DFT results

CC(CF3)O* → CF3CO* + C* on Ru(0001) by harmonic transition-state theory on RPBE//rev-vdW-DF2 → log10 of the forward rate constant in s⁻¹ (200 °C) 7.1, log10 of the forward rate constant in s⁻¹ (300 °C) 8.1, log10 of the forward rate constant in s⁻¹ (400 °C) 8.8, log10 of the backward rate constant in s⁻¹ (300 °C, per site at unit coverages) 7.8
Si2H6(ads) → SiH3SiH2(ads) + H(ads) on Mo(110) at an O precoverage of 8.0 nm⁻², periodic surface cell of 1.12 square nanometres by harmonic transition-state theory on optB88-vdW//rev-vdW-DF2 (remark: the same calculation in rev-vdW-DF2 missed its lab check on clean surfaces' barriers; the layer rearranges into a higher form than its reference, and a lower one may exist; an adsorbate has partly split; an adsorbed state may be short-lived; it may split as it lands) → log10 of the forward rate constant in s⁻¹ (200 °C) 12.4, log10 of the forward rate constant in s⁻¹ (300 °C) 12.4, log10 of the forward rate constant in s⁻¹ (400 °C) 12.5
reaction cyclo[CH(SiCl2)CHCHCHCH]* → (Cp)* + SiCl2* on Ni/Si-terminated NiSi(010) (axes b < a < c) by harmonic transition-state theory on optB88-vdW//rev-vdW-DF2 (remark: the same calculation in rev-vdW-DF2 missed its lab check on barriers) → log10 of the forward rate constant in s⁻¹ (200 °C) 2.3, log10 of the forward rate constant in s⁻¹ (300 °C) 4.2, log10 of the forward rate constant in s⁻¹ (400 °C) 5.5, log10 of the backward rate constant in s⁻¹ (300 °C, per site at unit coverages) 3.1
bond-scission step SiCl3N(C(CH3)(NCH(CH3)2))(CH(CH3)2)(ad) → Cl(ad) + SiCl2N(C(CH3)(NCH(CH3)2))(CH(CH3)2)(ad) on the Si-terminated (111) facet of NiSi2 by harmonic transition-state theory on rev-vdW-DF2 (remark: this method missed its lab check on barriers; a lower, chelated state may have been missed; the saddle is mainly another motion than the bond's breaking) → log10 of the forward rate constant in s⁻¹ (200 °C) 4.2, log10 of the forward rate constant in s⁻¹ (300 °C) 5.4, log10 of the forward rate constant in s⁻¹ (400 °C) 6.3
Cp(ads) + O(ads) → cyclo[CCHCHCHCH](ads) + OH(ads) on the Rh(211) surface by harmonic transition-state theory on optB88-vdW//rev-vdW-DF2 (remark: the same calculation in rev-vdW-DF2 missed its lab check on barriers) → log10 of the forward rate constant in s⁻¹ (200 °C, per site at unit coverages) 0.2, log10 of the forward rate constant in s⁻¹ (300 °C, per site at unit coverages) 2.4, log10 of the forward rate constant in s⁻¹ (400 °C, per site at unit coverages) 4.0, log10 of the backward rate constant in s⁻¹ (300 °C, per site at unit coverages) 2.8
CHCF2* dissociation to CCF2* + H* at the (111) surface of iridium by harmonic transition-state theory on r2SCAN+rVV10//rev-vdW-DF2 (remark: the same calculation in rev-vdW-DF2 missed its lab check on barriers) → log10 of the forward rate constant in s⁻¹ (200 °C) 10.8, log10 of the forward rate constant in s⁻¹ (300 °C) 11.2, log10 of the forward rate constant in s⁻¹ (400 °C) 11.5, log10 of the backward rate constant in s⁻¹ (300 °C, per site at unit coverages) 7.6
CCCCC* → CCC* + C2* on Al/Ni-terminated NiAl(110) by harmonic transition-state theory on RPBE//rev-vdW-DF2 → log10 of the forward rate constant in s⁻¹ (200 °C) -2.9, log10 of the forward rate constant in s⁻¹ (300 °C) -0.3, log10 of the forward rate constant in s⁻¹ (400 °C) 1.5, log10 of the backward rate constant in s⁻¹ (300 °C, per site at unit coverages) 3.5
dissociation of SiH2N(C(CH3)(NCH3))(CH3)* into SiHN(C(CH3)(NCH3))(CH3)* and H* on Ni-terminated δ-Ni2Si(100) (cell axes b < a < c) by harmonic transition-state theory on r2SCAN+rVV10//rev-vdW-DF2 (remark: the same calculation in rev-vdW-DF2 missed its lab check on barriers) → log10 of the forward rate constant in s⁻¹ (200 °C) 9.9, log10 of the forward rate constant in s⁻¹ (300 °C) 10.5, log10 of the forward rate constant in s⁻¹ (400 °C) 10.9, log10 of the backward rate constant in s⁻¹ (300 °C, per site at unit coverages) 9.6
elementary step Al(CH3CH(CH3)O)I2* → AlI2* + CH3CH(CH3)O* over γ-TiAl(110) with Al termination by harmonic transition-state theory on optB88-vdW//rev-vdW-DF2 (remark: the same calculation in rev-vdW-DF2 missed its lab check on barriers) → log10 of the forward rate constant in s⁻¹ (200 °C) 4.7, log10 of the forward rate constant in s⁻¹ (300 °C) 6.2, log10 of the forward rate constant in s⁻¹ (400 °C) 7.2, log10 of the backward rate constant in s⁻¹ (300 °C, per site at unit coverages) 9.0, log10 of the reaction probability per collision from the gas (300 °C) 0.0
the reaction Al(C2H5)3* → Al(C2H5)2* + C2H5* on Al-terminated RuAl(100) precovered with 14.9 Al per nm², 1.07 nm² cell by harmonic transition-state theory on rev-vdW-DF2 (remark: this method missed its lab check on clean surfaces' barriers; an adsorbed state may be short-lived; the layer is metastable; no saddle, as the path falls straight to the products; may be too fast, as any rise to the separated fragments isn't counted) → log10 of the forward rate constant in s⁻¹ (200 °C) 12.4, log10 of the forward rate constant in s⁻¹ (300 °C) 12.3, log10 of the forward rate constant in s⁻¹ (400 °C) 12.3
reaction C2* → 2 C* on Si-terminated C54-TiSi2(111) by harmonic transition-state theory on optB88-vdW//rev-vdW-DF2 (remark: the same calculation in rev-vdW-DF2 missed its lab check on barriers) → log10 of the forward rate constant in s⁻¹ (200 °C) 3.1, log10 of the forward rate constant in s⁻¹ (300 °C) 4.9, log10 of the forward rate constant in s⁻¹ (400 °C) 6.1
reaction MoCp2(NH)* → MoCp2* + NH* on Mo/N-terminated β-Mo2N(001) by harmonic transition-state theory on optB88-vdW//rev-vdW-DF2 (remark: the same calculation in rev-vdW-DF2 missed its lab check on barriers; the program warned about an electronic state; the barrier may be far too high, as the path may not begin at the reactant's lowest pose) → log10 of the forward rate constant in s⁻¹ (200 °C) 6.2, log10 of the forward rate constant in s⁻¹ (300 °C) 7.4, log10 of the forward rate constant in s⁻¹ (400 °C) 8.2